First-principles data

crystal; case; theory; dipole moment [D]
gaseous AlMe(NH2)2; name: diamido(methyl)aluminium; ωB97M-V without VV10//ωB97X-D3(BJ); 0.49
gaseous SiH(NMe2)2; name: bis(dimethylamido)hydridosilicon; ωB97M-V without VV10//ωB97X-D3(BJ); 1.24